TASK run on an O vacancy with added N near the interface of amorphous SiO2 on amorphous InGaZnO4 (model 2), 3.2 Å into the amorphous InGaZnO4 from interface 1 (remark: one site in one model; shallow levels aren't counted) finished: stable charge with the Fermi level at the VBM of amorphous InGaZnO4 = 1 e, stable charge with the Fermi level at the CBM of amorphous InGaZnO4 = -1 e
TASK run on V_O plus 2 N replacing 2 neighboring O, near the a-Al2O3/a-InGaZnO4 heterointerface, z = 2.4 Å into amorphous InGaZnO4, with z = 0 at interface 1 (remark: one site in one model; shallow levels aren't counted; a nearby site is lower; a lower state of another sort isn't counted; the defect moves or rebonds away from this site; includes a wider rearrangement of the stack) finished: stable charge with the Fermi level at the VBM of amorphous InGaZnO4 = 4 e, stable charge with the Fermi level at the CBM of amorphous InGaZnO4 = 0.00 e